Simulation summary

Formula; System; Method; Remark; net Bader charge on Ge in the ground state [e]; Ge Bader charge variation ΔQ with respect to the perfect lattice [e]
germanium; defect pair of nitrogen on a lattice site and a germanium vacancy, at the measured lattice, charge -1, atom: Ge with 1 N at 1.95 Å and 3 Ge at 2.47 to 2.53 Å, 2.0 Å from the defect; r2SCAN meta-GGA; the ground state's spin is unsure; 0.50; 0.50